| Formula | Symmetry | Method | Result |
|---|---|---|---|
| Y2TlLiS4 | Cmcm | r2SCAN | average QTAIM atomic volume of Li 3.2 Å^3; average QTAIM atomic volume of Tl 29.8 Å^3; average QTAIM atomic volume of Y 14.7 Å^3; average QTAIM atomic volume of S 31.5 Å^3 |
| IrSi3P2 | P1 | r2SCAN | electron effective mass m* 0.33 mₑ |